Calculated properties

[r2SCAN+rVV10 with HSE06 band edges] tetragonal AgIn5Se8(001) grown on cubic Ge(110), lattice match 2: valence offset (film less substrate) = -0.338 eV, conduction offset (film less substrate) = 0.172 eV
[r2SCAN+rVV10] orthorhombic RuSb2(010) on a hexagonal MoSe2(0001) substrate: work of separation = 0.350 J/m², shortest distance across = 3.52 Å, interface dipole = -0.0449 eV
[r²SCAN] Ir3Rh/amorphous SiO2 (remark: a learned potential made the glass): effective work function = 4.82 eV, work function of the parted electrode = 4.98 eV, unrelaxed work of separation = 0.605 J/m²
[r2SCAN+rVV10 with HSE06 band edges] Pm-3m PbTiO3(110) on P212121 Ag2GeO3(001): valence offset (film less substrate) = -0.229 eV, conduction offset (film less substrate) = 1.24 eV